Computed values

## V₂WRe₂ (R-3m)
PET-OMat-S (machine-learned potential) results
remark: without LO-TO splitting
maximum zone-center phonon frequency (no LO-TO splitting): 279 cm^-1

## MnRhNiZn (Pmmm)
SevenNet-0 (machine-learned potential) results
remark: without LO-TO splitting
maximum zone-center phonon frequency (no LO-TO splitting): 244 cm^-1

## TaNi₇ (P-6m2)
SevenNet-l3i5 (machine-learned potential) results
remark: without LO-TO splitting
maximum zone-center phonon frequency (no LO-TO splitting): 278 cm^-1

## Ti₃V₂Mn₃ (Immm)
MACE-MPA-0 (machine-learned potential) results
remark: without LO-TO splitting
maximum zone-center phonon frequency (no LO-TO splitting): 277 cm^-1